Computed values

crystal  symmetry  system  theory  remark  calculated E_gap [eV]  experiment
L21 ScCu₂In  -  +1% (001) biaxial strain  HSE06  -  0.0  -
ZnSnO₃  Amm2, #38  -  GW (G0W0@r2SCAN)  -  2.5  ZnSnO3 (phase not stated): band gap 3.5 eV (1e+20 carriers per cm³)
In₄GaP₅  R3m, #160  cell parameters taken from In₄GaAs₅  HISS  -  1.1  unstrained Ga0.2In0.8P (alloy, F-43m): band gap 1.54 eV (single crystal, 300 K, direct, absorption)
Mg₄GeSn  R3̄m, #166  -  SCAN  doubtful: the gap is so narrow that the bands may be crossed or inverted  0.1  -